DFT (r2SCAN) predicts that AlPb2Zr5 in I4/mcm, no. 140 has an electrons per atom (filled shells, Pb 6p) of 3.0 and a band centre from the Fermi level (filled shells, Pb 6p) of -2.52 eV.
DFT (r2SCAN) predicts that P2Pd3Sr in C2/m, no. 12 has an electrons per atom (filled shells, Pd 4d) of 9.3, a band centre from the Fermi level (filled shells, Pd 4d) of -3.49 eV, an electrons per atom (filled shells, P 3p) of 3.8 and a band centre from the Fermi level (filled shells, P 3p) of -4.28 eV.